{"formula": "RbZn2(SeO3)2(OH)", "sg": "P-1", "xc": "r2SCAN", "quadrupole coupling size (H) [MHz]": 0.258, "highest NQR line (H) [MHz]": 0.199}
{"formula": "MgIr2Ge", "sg": "Cmcm", "xc": "r2SCAN", "quadrupole coupling size (Ge) [MHz]": 40.0, "highest NQR line (Ge) [MHz]": 6.39}
{"formula": "ZnN4H8Cl2", "sg": "C2/m", "xc": "r²SCAN+rVV10", "quadrupole coupling size (N) [MHz]": 4.42, "highest NQR line (N) [MHz]": 4.39, "field gradient Vzz (Cl) [×10²¹ V/m²]": 5.02, "field gradient's asymmetry (Cl)": 0.21, "quadrupole coupling size (Cl) [MHz]": 9.91, "highest NQR line (Cl) [MHz]": 4.99}
{"formula": "HfZrNi", "sg": "Ima2", "xc": "r2SCAN", "quadrupole coupling size (Zr) [MHz]": 31.8, "highest NQR line (Zr) [MHz]": 8.93, "field gradient Vzz (Ni) [×10²¹ V/m²]": -0.62, "field gradient's asymmetry (Ni)": 0.84, "quadrupole coupling size (Ni) [MHz]": 2.42, "highest NQR line (Ni) [MHz]": 1.34}
{"formula": "BaNi2AsP", "sg": "I4mm", "xc": "r2SCAN", "quadrupole coupling size (Ni) [MHz]": 4.69, "highest NQR line (Ni) [MHz]": 2.34, "field gradient Vzz (As) [×10²¹ V/m²]": 2.50, "field gradient's asymmetry (As)": 0.00, "quadrupole coupling size (As) [MHz]": 18.8, "highest NQR line (As) [MHz]": 9.41}
{"formula": "Cs3VBr6", "sg": "R-3c", "xc": "r²SCAN+U+rVV10", "quadrupole coupling size (V) [MHz]": 8.94, "highest NQR line (V) [MHz]": 1.92, "field gradient Vzz (Br) [×10²¹ V/m²]": 20.8, "field gradient's asymmetry (Br)": 0.05, "quadrupole coupling size (Br) [MHz]": 155, "highest NQR line (Br) [MHz]": 77.7}
{"formula": "RbInSnBr6", "sg": "P312", "xc": "r²SCAN+rVV10", "quadrupole coupling size (In) [MHz]": 10.2, "highest NQR line (In) [MHz]": 1.70, "field gradient Vzz (Sn) [×10²¹ V/m²]": 1.41, "field gradient's asymmetry (Sn)": 0.00, "field gradient Vzz (Br) [×10²¹ V/m²]": 21.2, "field gradient's asymmetry (Br)": 0.87}
{"formula": "Sc2HfAl6", "sg": "P6/mmm", "xc": "r2SCAN", "quadrupole coupling size (Hf) [MHz]": 1870, "highest NQR line (Hf) [MHz]": 401, "field gradient Vzz (Al) [×10²¹ V/m²]": 1.79, "field gradient's asymmetry (Al)": 0.11, "quadrupole coupling size (Al) [MHz]": 6.35, "highest NQR line (Al) [MHz]": 1.90}
{"formula": "La2YMgO", "sg": "P4/mmm", "xc": "r²SCAN+rVV10", "quadrupole coupling size (O) [MHz]": 0.255, "highest NQR line (O) [MHz]": 0.077}
{"formula": "CrRuIr4", "sg": "C2/m", "xc": "r2SCAN", "quadrupole coupling size (Ru) [MHz]": 36.6, "highest NQR line (Ru) [MHz]": 11.0}
{"formula": "Mn2GaV2Se8", "sg": "Imm2", "xc": "r2SCAN", "quadrupole coupling size (Ga) [MHz]": 7.56, "highest NQR line (Ga) [MHz]": 4.29, "field gradient Vzz (V) [×10²¹ V/m²]": 1.15, "field gradient's asymmetry (V)": 0.25, "quadrupole coupling size (V) [MHz]": 1.45, "highest NQR line (V) [MHz]": 0.309}
{"formula": "CeEuOS2", "sg": "P4/nmm", "xc": "r2SCAN", "quadrupole coupling size (O) [MHz]": 0.130, "highest NQR line (O) [MHz]": 0.039}